Computed values

compound & space group & system & functional & remark & result \\
\hline
reaction cyclo[C(CH2)CCHCHCH]* → cyclo[C(CH)CCHCHCH]* + H* on Si-terminated PtSi(011) (axes b < a < c) precovered with 15.8 Si per nm² & - & simulation cell of 1.58 nm² in the surface plane & RPBE//rev-vdW-DF2 & the surface itself rearranges; the layer rearranges into a higher form than its reference, and a lower one may exist; the search may have missed a lower arrangement of the layer & E_TS − E_IS, with the adsorbed reactant as initial state 1.58 eV; ΔE_a,app (covered − clean), with gas-phase reference states 0.24 eV \\
amorphous In-Ga-Zn oxide (In:Ga:Zn = 2:1:1) & - & O atom (bonded to 1 In and 2 Ga; 2.66 Å from the defect) at an O vacancy holding two H (charge 0; as two H on metals; the missing O was bonded to 3 In; nearest metals In at 1.9 Å, In at 2.1 Å, In at 2.3 Å, In at 3.1 Å and Ga at 3.4 Å) & LAK on r2SCAN geometries & such values missed their lab check; a learned potential made the glass & ¹⁷O NMR quadrupolar coupling parameter C_Q 3.68 MHz \\
the aqueous cleavage of the Ge-Si bond of Ge(OH)3-SiH3 (a cluster model of SiGe) by F⁻ with NH4⁺ & - & 3 further explicit waters, etchant at 1 mol/L, its parts already together, associative path & ωB97M-V/SMD//B3LYP-D4 & this method missed its lab check; ωB97M-V's barriers for Ge and SiGe are far above those from measured etch rates & ΔG‡ component at 25 °C from the electronic energy in vacuum 54.2 kJ mol⁻¹; implicit solvation contribution to the free energy barrier at 25 °C 44.1 kJ mol⁻¹; ZPE contribution to ΔG‡ at 25 °C 0.0 kJ mol⁻¹; thermal correction to ΔH‡ at 25 °C (ZPE not included) 1.6 kJ mol⁻¹; activation entropy term −TΔS‡ at 25 °C 48.9 kJ mol⁻¹ \\
ordered Hf₀.₅Zr₀.₅O₂ & Pc & Sr–H defect pair (Sr_{Hf}–Hᵢ), polar orthorhombic phase, Hf and Zr in alternate (001) planes, charge 0, spin 1/2, about C1 symmetry, nucleus: Hf with 7 O at 2.03 to 2.25 Å, 2.09 Å from the atom with the most spin & hybrid DFT (HSE06) & this charge is never the stable one; the isotropic part lacks core polarization & ¹⁷⁷Hf isotropic hyperfine parameter a_iso -25.7 MHz; ¹⁷⁷Hf anisotropic hyperfine parameter b (A∥ = a + 2b) -0.85 MHz \\
amorphous HfO2 on amorphous In3GaZn2O8 & - & O atom (bonded to 3 Hf at 2.04 to 2.12 Å; 1.3 Å from the defect's centre; 5.4 Å into the amorphous HfO2 from the interface) at an O vacancy (charge +2; 5.5 Å into the amorphous HfO2 from the interface) in a stack & HSE06 ΔSCF & atoms' shifts narrowly missed their lab check; one small model of the interface; includes a wider rearrangement of the stack; atoms move off their sites & O 1s CLS vs. the same atom with the defect absent 1.11 eV \\
O vacancy with added F near the interface of orthorhombic Hf₀.₅Zr₀.₅O₂(100) on amorphous Al₂O₃ & - & z = 0.7 Å into amorphous Al₂O₃, with z = 0 at interface 1 & DFT (r2SCAN) & one site in one model; a lower structure may be missing; not checked against measurements & binding energy (positive if bound) relative to a free F atom (Fermi level at the VBM of orthorhombic Hf0.5Zr0.5O2) 3.49 eV; binding energy (positive if bound) relative to a free F atom (Fermi level at mid-gap of orthorhombic Hf0.5Zr0.5O2) 5.72 eV \\
hexagonal lanthana & P-3m1 & substitutional Ga impurity at the La site & r2SCAN with HSE06 band edges & r2SCAN misplaces the host's 4f levels; the host's gap may be too narrow & (0/2-) thermodynamic transition level above the valence band edge 4.00 eV; (0/2-) thermodynamic transition level below the conduction band edge 1.28 eV \\
Al on the Ru site at the coincidence interface between RuAl(110) and Ta-terminated TaN(0001) in the WC structure & - & Ru-site antisite (most open site), one antisite atom every 1.51 nm², 6:10 lattice match of surface cells, rotated 24.7°, TaN under 1.6% and -0.5% strain & DFT (r2SCAN) & not checked against measurements; an idealized interface, with no sites tried inside the TaN & impurity segregation energy with respect to a substitutional lattice site in bulk RuAl (negative if bound) 0.68 eV \\
hydroxylated α-Al₂O₃ (0001) with a bridging OH density of 15.3 nm⁻² & - & reaction O-H* + B(NMe2)3 → O-B(NMe2)2* + HNMe2 (first ligand exchange), periodic cell with a 1.37 nm² cross section & r2SCAN+rVV10 & so low a frequency is only rough & imaginary wavenumber of the transition state (lower limit) 172 cm^-1 \\
(111) surface of germanium with every outermost atom terminated by a single hydrogen atom & - & etch step (*Ge)3GeH + N2O(g) → (*Ge)2GeH-O-*Ge + N2(g) (N2O inserting O into the Ge-Ge back bond), periodic slab with a lateral area of 1.25 nm² & r2SCAN+rVV10 & this method missed its lab check on barriers; a lower path may exist & E_act (adsorbed reactants → TS) 2.15 eV; energy of the transition state with respect to the infinitely separated reactants 2.01 eV; reverse barrier from the adsorbed products 4.24 eV; max(E_later − E_earlier) over all pairs of states on the reaction pathway, desorption included 2.15 eV \\
bare W(110) & - & ordered monolayer of the amine C6H7N (R-NH2 → RNH2*, R = phenyl) & rev-vdW-DF2 & this kind of calculation missed its lab check; at one density or more, a ring has leant over, and binds through its carbons & surface coverage that minimizes the energy per molecule (out of 3.54, 4.04 and 4.72) 3.54 molecules/nm² \\
Si-site Ti at the coincidence heterointerface of CoSi₂(111) (Si termination) with Ru(0001) & - & area per solute 0.86 nm², surface cell ratio 7:13, relative rotation 5.2°, residual Ru strain 2% / 2% & DFT (PBEsol) & not checked against measurements; an idealized interface, with no sites tried inside the Ru & E_seg at the most stable segregation site, relative to a substitutional site in bulk CoSi₂ (negative if bound) -0.50 eV \\
α-cristobalite SiO2(101) with 4.9 single silanols per nm² & - & reaction O-Fe(iPr-amd)* + H2 → O-FeH* + HiPr-amd (co-reactant's ligand exchange; following O-H* + Fe(iPr-amd)2 → O-Fe(iPr-amd)* + HiPr-amd; the grafted Fe is bonded to one O and one OH of the surface; iPr-amd = N,N'-diisopropylacetamidinato), 1.63 nm² cell & HSE06-D3(BJ)//r2SCAN+rVV10 & not checked against measurements & adsorption energy of the reactant before it reacts (negative values mean binding) -0.10 eV; E(separated products) − E(separated reactants) 1.37 eV; pre-desorption reaction energy, from separated reactants to adsorbed products -0.31 eV; desorption energy of the gaseous product 1.68 eV \\
reaction of Si(CH₃)₂(OH)₂ with H₂O to form Si(CH₃)(OH)₃ and CH₄ in the gas phase & - & - & transition-state theory with Eckart tunneling on r2SCAN-D4//ωB97X-D3(BJ) & the same calculation in ωB97M-V missed its lab check on rates & log10 of the bimolecular rate constant in cm³/(molecule·s) at 100 °C (high-pressure limit) -35.3; log10 of the bimolecular rate constant in cm³/(molecule·s) at 200 °C (high-pressure limit) -31.0; log10 of the bimolecular rate constant in cm³/(molecule·s) at 300 °C (high-pressure limit) -28.2; log10 of the bimolecular rate constant in cm³/(molecule·s) at 400 °C (high-pressure limit) -26.1 \\
fluorinated wurtzite ZnO(10-10), with 11.9 F per nm² & - & O atom (bonded to Mo, and to Zn of the surface; one of 2 alike) of intact adsorbed MoO2Cl2, coverage 0.75 per nm² & HSE06 ΔSCF on r2SCAN+rVV10 geometries & its lab check passed, but had no case like this; the surface is metastable, as it has a lower form; partly dissociated, with a bond stretched by over 18%; at best metastable, as a reacted form is lower; a bond of the surface opens & binding energy E_b of the oxygen 1s level with respect to the vacuum level of the surface without adsorbates (calibrated to one measured line) 537.77 eV; O 1s binding energy shift relative to the substrate peak 0.52 eV \\
pre-reaction complex of the gas-phase addition WOCl₄ + HCOOH → W(HCOO)(OH)Cl₄ & - & total electron spin 0 & PW6B95-D3(BJ)//ωB97X-D3(BJ) & not checked against measurements & H_rel (298 K, separated reactants as zero) -64.9 kJ mol⁻¹ \\
bilayer of a-Al₂O₃ on top of a-InGaZn₄O₇ & - & O atom (bonded to 2 Al at 1.78 to 1.92 Å and 2 Zn at 2.02 to 2.15 Å; 2.7 Å from the defect's centre; 0.2 Å into the amorphous Al2O3 from the interface) at an O vacancy with added F (charge +1; 2.1 Å into the amorphous Al2O3 from the interface) in a stack & r2SCAN ΔSCF on HSE06 geometries & atoms' shifts narrowly missed their lab check; one small model of the interface & O 1s CLS vs. the same atom with the defect absent 0.54 eV \\
nickel interstitial in amorphous Si₂N₂O & - & in charge state 0, mean value across supercells & DD-PBE0 on r2SCAN geometries & not checked against measurements; a learned potential made the glass; an electronic state is unsure & E_m for migration 10 Å away from the lowest-energy site 2.31 eV \\
NO_ads → N_ads + O_ads on Ti₅Si₃(0001), Si/Ti-terminated & - & - & harmonic transition-state theory on RPBE//rev-vdW-DF2 & the program warned about an electronic state & log10(k_f/s⁻¹) at 200 °C 12.5; log10(k_f/s⁻¹) at 300 °C 12.6; log10(k_f/s⁻¹) at 400 °C 12.7 \\
C diffusion along the coherent interface of Rh(111) with Ru(0001) & - & matched at 1:1 surface cells, rotated by 0°, Ru strained by -0.6% and -0.6% & DFT (r2SCAN) & this method missed its lab check; an idealized interface & interstitial C migration energy along [-101] 1.55 eV; interstitial C migration energy along [1-21] 1.55 eV \\
reaction ScCp2Cl* → Sc(cyclo[CCHCHCHCH])CpCl* + H* on Al/Sc-terminated Al3Sc(111) precovered with 6.9 CH3 per nm² & - & simulation cell of 2.03 nm² in the surface plane & harmonic transition-state theory on optB88-vdW//rev-vdW-DF2 & the same calculation in rev-vdW-DF2 missed its lab check on clean surfaces' barriers; the barrier may be far too high, as the path may not begin at the reactant's lowest pose; the surface itself rearranges; the layer rearranges into a higher form than its reference, and a lower one may exist; may be too fast, as any rise to the separated fragments isn't counted & log10(k_f/s⁻¹) at 200 °C -5.1; log10(k_f/s⁻¹) at 300 °C -2.0; log10(k_f/s⁻¹) at 400 °C 0.2; log₁₀ of the reaction probability per gas-surface collision at 300 °C, without blocking by the layer -11.6 \\
aluminum nitride (AlN) & - & Ge–Y defect pair (Ge_{Al}–Y_{Al}), charge 0, spin 1/2, about C1 symmetry, nucleus: N with 2 Al at 1.83 to 1.84 Å, 1 Ge at 1.91 Å and 1 Y at 2.19 Å, 1.91 Å from the atom with the most spin & DD-PBE0 on HSE06 geometries & this charge is never the stable one & a_iso(¹⁴N) 44.6 MHz; axial part b of the ¹⁴N hyperfine interaction (A∥ = a_iso + 2b) 6.01 MHz; Voronoi spin population of the atom 0.126 electrons \\
amorphous indium zinc oxide with an atomic In:Zn ratio of 1:1 & - & 36 Zn atoms, quenched sample no. 7, free of defects & DFT (r2SCAN) & not checked against measurements; a learned potential made the glass & initial-state contribution to the zinc 1s binding-energy shift, averaged over the 35 atoms bonded to 4 O and referenced to the average of all zinc atoms 0.01 eV \\
CuAu-I ordered InGaAs2 & P-4m2 & Be on Ga's site next to Si on In's site, In and Ga in alternate (001) planes (the real alloy is mostly random), charge 0, atom: Si with 4 As at 2.40 to 2.42 Å, part of the defect & HSE06 ΔSCF on r2SCAN geometries & such values missed their lab check; one k-point can split like atoms by about 0.3 eV; the frozen core may make Si's shifts 10 to 20% too large & Si 2p core-level binding energy shift relative to substitutional Si on the Ga site in charge state +1 -0.35 eV \\